Simulation summary

DFT-HSE06 gives Cu substituting for Ni (site 1 of 3) in Zr8Ni3Au in C222 (1 in 9) an average DOS within approximately ±0.4 eV of the Fermi level of 0.838 states/eV per atom. DFT-r2SCAN gives a neutral nitrogen self-interstitial (N_{i}) in CNTi6 in P-31c, trigonal (48 atoms per supercell) an average DOS within approximately ±0.4 eV of the Fermi level of 0.812 states/eV per atom. HSEsol gives a gallium dopant on a silicon site (Ga_{Si}) (site 6 of 9) in CSi9Sn2 in P3m1, trigonal (sublattice concentration 1/27) an average DOS within approximately ±0.4 eV of the Fermi level of 0.058 states/eV per atom. DFT-HSE06 gives Ca4Ag3Bi in R-3m an average DOS within approximately ±0.4 eV of the Fermi level of 0.419 states/eV per atom, a shear modulus (VRH average) of 16.17 GPa, a Hill Young's modulus E_H of 41.82 GPa, an elastic constant C11 of 63.46 GPa, an elastic constant C12 of 27.47 GPa and an elastic constant C13 of 21.83 GPa. optPBE-vdW predicts that Ta substituting for Cu in Au3Cu in Pm-3m (1 in 8) has an average DOS within approximately ±0.4 eV of the Fermi level of 0.420 states/eV per atom. DFT-PBEsol gives Ag3Al2Co2 in P-1, triclinic an average DOS within approximately ±0.4 eV of the Fermi level of 0.756 states/eV per atom. DFT-r2SCAN gives neutral antisite silver on the titanium sublattice (Ag_{Ti}) (site 1 of 2) in AgS6Ti3 in P-31c, trigonal (40 atoms per supercell) an average DOS within approximately ±0.4 eV of the Fermi level of 0.456 states/eV per atom. DFT-PBEsol predicts that a silver dopant on a ruthenium site (Ag_{Ru}) in Ga3RuTb in Pm-3m, cubic (sublattice concentration 1/6) has an average DOS within approximately ±0.4 eV of the Fermi level of 1.242 states/eV per atom, a near-E_F spin polarization of -68.74 % and a largest single-site spin moment (m_max) of 5.876 μB.